DFT results

* hexagonal ScAgSn (space group P6̄2m), free holes: r2SCAN with spin–orbit coupling (remark: The undoped crystal's own electrons and holes change the coefficient by 10 μV/K or more up to 10²¹ per cm³ at 300 K, up to 10²¹ at 600 K and up to 10²¹ at 900 K, and the second set's often at heavier doping and lower temperature too. Those values, of which some even have their sign reversed, hang on the overlap, and on giving electrons and holes the same relaxation time. r2SCAN can close a real gap. HSE06 gives these bands no gap) thermoelectric power (TEP) at room temperature with doping of 1e+18 per cubic centimetre -10 μV K⁻¹, thermoelectric power (TEP) at room temperature with doping of 1e+19 per cubic centimetre -10 μV K⁻¹, thermoelectric power (TEP) at room temperature with doping of 1e+20 per cubic centimetre -11 μV K⁻¹, thermoelectric power (TEP) at room temperature with doping of 1e+21 per cubic centimetre 14 μV K⁻¹
* YSeF (space group P21/m), electrons: HSE06 with spin–orbit coupling thermoelectric power (TEP) at room temperature with doping of 1e+18 per cubic centimetre -576 μV K⁻¹, thermoelectric power (TEP) at room temperature with doping of 1e+19 per cubic centimetre -379 μV K⁻¹, thermoelectric power (TEP) at room temperature with doping of 1e+20 per cubic centimetre -192 μV K⁻¹, thermoelectric power (TEP) at room temperature with doping of 1e+21 per cubic centimetre -51 μV K⁻¹
* monoclinic NH₄AsO₂ (space group P2₁/c), electrons in the conduction band: r2SCAN with spin–orbit coupling thermoelectric power (TEP) at room temperature with doping of 1e+18 per cubic centimetre -629 μV K⁻¹, thermoelectric power (TEP) at room temperature with doping of 1e+19 per cubic centimetre -432 μV K⁻¹, thermoelectric power (TEP) at room temperature with doping of 1e+20 per cubic centimetre -240 μV K⁻¹, thermoelectric power (TEP) at room temperature with doping of 1e+21 per cubic centimetre -87 μV K⁻¹
* Ge3Te2Se (space group Pmmn), holes: r2SCAN with spin–orbit coupling (remark: The undoped crystal's own electrons and holes change the coefficient by 10 μV/K or more up to 10¹⁹ per cm³ at 600 K and up to 10²⁰ at 900 K, and the second set's often at heavier doping and lower temperature too. Those values hang on the gap, and on giving electrons and holes the same relaxation time. r2SCAN usually makes a gap too narrow. HSE06 gives these bands a gap of 0.45 eV) thermoelectric power (TEP) at room temperature with doping of 1e+18 per cubic centimetre 363 μV K⁻¹, thermoelectric power (TEP) at room temperature with doping of 1e+19 per cubic centimetre 185 μV K⁻¹, thermoelectric power (TEP) at room temperature with doping of 1e+20 per cubic centimetre 70 μV K⁻¹, thermoelectric power (TEP) at room temperature with doping of 1e+21 per cubic centimetre 37 μV K⁻¹
* triclinic CaSi₂O₅, electrons in the conduction band: HSE06 with spin–orbit coupling thermoelectric power (TEP) at room temperature with doping of 1e+18 per cubic centimetre -392 μV K⁻¹, thermoelectric power (TEP) at room temperature with doping of 1e+19 per cubic centimetre -202 μV K⁻¹, thermoelectric power (TEP) at room temperature with doping of 1e+20 per cubic centimetre -63 μV K⁻¹
* Ta2FePtSn2 (space group I-42d), electrons: r2SCAN with spin–orbit coupling (remark: The undoped crystal's own electrons and holes change the coefficient by 10 μV/K or more up to 10¹⁸ per cm³ at 900 K, and the second set's often at heavier doping and lower temperature too. Those values hang on the gap, and on giving electrons and holes the same relaxation time. HSE06 gives these bands a gap of 1.33 eV) thermoelectric power (TEP) at room temperature with doping of 1e+18 per cubic centimetre -477 μV K⁻¹, thermoelectric power (TEP) at room temperature with doping of 1e+19 per cubic centimetre -282 μV K⁻¹, thermoelectric power (TEP) at room temperature with doping of 1e+20 per cubic centimetre -113 μV K⁻¹, thermoelectric power (TEP) at room temperature with doping of 1e+21 per cubic centimetre -33 μV K⁻¹
* Sc3RhC4 (space group C2/m), electrons: r2SCAN with spin–orbit coupling (remark: The undoped crystal's own electrons and holes change the coefficient by 10 μV/K or more up to 10²¹ per cm³ at 300 K, up to 10²¹ at 600 K and up to 10²¹ at 900 K, and the second set's often at heavier doping and lower temperature too. Those values, of which some even have their sign reversed, hang on the overlap, and on giving electrons and holes the same relaxation time. r2SCAN can close a real gap) thermoelectric power (TEP) at room temperature with doping of 1e+18 per cubic centimetre 17 μV K⁻¹, thermoelectric power (TEP) at room temperature with doping of 1e+19 per cubic centimetre 17 μV K⁻¹, thermoelectric power (TEP) at room temperature with doping of 1e+20 per cubic centimetre 15 μV K⁻¹, thermoelectric power (TEP) at room temperature with doping of 1e+21 per cubic centimetre -13 μV K⁻¹
* YSc3S6 (space group P21/m), electrons: r2SCAN with spin–orbit coupling (remark: The undoped crystal's own electrons and holes change the coefficient by 10 μV/K or more up to 10¹⁸ per cm³ at 900 K, and the second set's often at heavier doping and lower temperature too. Those values hang on the gap, and on giving electrons and holes the same relaxation time. r2SCAN usually makes a gap too narrow. HSE06 gives these bands a gap of 1.55 eV) thermoelectric power (TEP) at room temperature with doping of 1e+18 per cubic centimetre -496 μV K⁻¹, thermoelectric power (TEP) at room temperature with doping of 1e+19 per cubic centimetre -300 μV K⁻¹, thermoelectric power (TEP) at room temperature with doping of 1e+20 per cubic centimetre -123 μV K⁻¹, thermoelectric power (TEP) at room temperature with doping of 1e+21 per cubic centimetre -17 μV K⁻¹